a vanadium film strained to the in-plane lattice constant of bare MgO(100) was studied in rev-vdW-DF2 (remark: the same calculation in r2SCAN+rVV10 missed its lab check on wetting; a layer relaxed to another structure in this method), where its formation energy per atom of monolayer 2 relative to the unstrained bulk metal equals -0.42 eV and its formation energy per atom of monolayer 3 relative to the unstrained bulk metal equals -0.20 eV.

Within r2SCAN+rVV10, pseudomorphic Ru on V(110) (remark: this method missed its lab check on wetting; the slab's magnetism may be an artefact) is found to have a formation energy per atom of monolayer 2 relative to the unstrained bulk metal of 0.64 eV, a formation energy per atom of monolayer 3 relative to the unstrained bulk metal of 0.29 eV and a first-monolayer subsurface energy relative to the surface overlayer, per atom (negative if burial is favoured) of 0.14 eV.

Within r2SCAN+rVV10, a pseudomorphic V overlayer on Ni(111) (remark: this method missed its lab check on wetting; the program warned about an electronic state) is found to have a formation energy per atom of monolayer 2 relative to the unstrained bulk metal of 0.20 eV, a formation energy per atom of monolayer 3 relative to the unstrained bulk metal of 0.30 eV and a first-monolayer subsurface energy relative to the surface overlayer, per atom (negative if burial is favoured) of -0.51 eV.

Within RPBE, a pseudomorphic Ti overlayer on Pd(110) (remark: the same calculation in r2SCAN+rVV10 missed its lab check on wetting; the program warned about an electronic state; the slab's magnetism may be an artefact; a stack has a lower form in a 2×2 cell) is found to have a formation energy per atom of monolayer 2 relative to the unstrained bulk metal of 0.40 eV and a formation energy per atom of monolayer 3 relative to the unstrained bulk metal of -0.21 eV.

a pseudomorphic V overlayer on Ir(100) was studied in rev-vdW-DF2 (remark: the same calculation in r2SCAN+rVV10 missed its lab check on wetting; a layer relaxed to another structure in this method), where its formation energy per atom of monolayer 2 relative to the unstrained bulk metal equals -0.08 eV and its formation energy per atom of monolayer 3 relative to the unstrained bulk metal equals 0.15 eV.

Within PBEsol, a pseudomorphic Fe overlayer on Au(110) (remark: the same calculation in r2SCAN+rVV10 missed its lab check on wetting; two layers have merged into one denser, buckled layer; a form with a torn or sheared substrate is lower) is found to have a formation energy per atom of monolayer 2 relative to the unstrained bulk metal of 0.85 eV.

pseudomorphic Co on Ni(100) was studied in RPBE (remark: the same calculation in r2SCAN+rVV10 missed its lab check on wetting; the program warned about an electronic state), where its formation energy per atom of monolayer 2 relative to the unstrained bulk metal equals -0.03 eV and its formation energy per atom of monolayer 3 relative to the unstrained bulk metal equals 0.00 eV.

an epitaxial Os film lattice-matched in plane to bare cubic TaN(100) was studied in r2SCAN+rVV10 (remark: this method missed its lab check on wetting; depends on the slab's thickness, as the crystal is unstable; includes a change of the substrate itself; a form with a torn or sheared substrate is lower; a soft, vacancy-free slab, unlike the real crystal; the slab's layers can slide, which moves energies by 0.2 eV), where its formation energy per atom of monolayer 2 relative to the unstrained bulk metal equals 0.80 eV.

Within r2SCAN+rVV10, pseudomorphic Pt on Ag(110) (remark: this method missed its lab check on wetting; two layers have merged into one denser, buckled layer) is found to have a formation energy per atom of monolayer 2 relative to the unstrained bulk metal of -0.13 eV and a formation energy per atom of monolayer 3 relative to the unstrained bulk metal of 0.26 eV.

Within PBEsol, a pseudomorphic Pt overlayer on Au(110) (remark: the same calculation in r2SCAN+rVV10 missed its lab check on wetting; two layers have merged into one denser, buckled layer) is found to have a formation energy per atom of monolayer 2 relative to the unstrained bulk metal of 0.00 eV and a formation energy per atom of monolayer 3 relative to the unstrained bulk metal of 0.16 eV.

a pseudomorphic Ir overlayer on Cu(111) was studied in rev-vdW-DF2 (remark: the same calculation in r2SCAN+rVV10 missed its lab check on wetting; a stack has a lower form in a 2×2 cell), where its formation energy per atom of monolayer 2 relative to the unstrained bulk metal equals 0.59 eV and its formation energy per atom of monolayer 3 relative to the unstrained bulk metal equals 0.37 eV.

a pseudomorphic Fe overlayer on Pd(110) was studied in RPBE (remark: the same calculation in r2SCAN+rVV10 missed its lab check on wetting; the slab's magnetism may be an artefact), where its formation energy per atom of monolayer 2 relative to the unstrained bulk metal equals 0.59 eV, its formation energy per atom of monolayer 3 relative to the unstrained bulk metal equals -0.09 eV and its first-monolayer subsurface energy relative to the surface overlayer, per atom (negative if burial is favoured) equals -0.30 eV.

Within r2SCAN+rVV10, an epitaxial Cu film lattice-matched in plane to bare cubic TaN(100) (remark: this method missed its lab check on wetting; depends on the slab's thickness, as the crystal is unstable; includes a change of the substrate itself; a form with a torn or sheared substrate is lower; a soft, vacancy-free slab, unlike the real crystal; the slab's layers can slide, which moves energies by 0.2 eV) is found to have a formation energy per atom of monolayer 2 relative to the unstrained bulk metal of -0.31 eV.

pseudomorphic Mo on V(110) was studied in r2SCAN+rVV10 (remark: this method missed its lab check on wetting; the slab's magnetism may be an artefact), where its formation energy per atom of monolayer 2 relative to the unstrained bulk metal equals 0.29 eV and its formation energy per atom of monolayer 3 relative to the unstrained bulk metal equals 0.19 eV.

Within PBEsol, a lead film strained to the in-plane lattice constant of bare TaC(100) (remark: the same calculation in r2SCAN+rVV10 missed its lab check on wetting; a layer relaxed to another structure in this method) is found to have a formation energy per atom of monolayer 2 relative to the unstrained bulk metal of 0.14 eV and a formation energy per atom of monolayer 3 relative to the unstrained bulk metal of 0.08 eV.

an epitaxial Ru film lattice-matched in plane to bare cubic TaN(100) was studied in r2SCAN+rVV10 (remark: this method missed its lab check on wetting; depends on the slab's thickness, as the crystal is unstable; includes a change of the substrate itself; a form with a torn or sheared substrate is lower; a soft, vacancy-free slab, unlike the real crystal; the slab's layers can slide, which moves energies by 0.2 eV), where its formation energy per atom of monolayer 2 relative to the unstrained bulk metal equals 0.75 eV.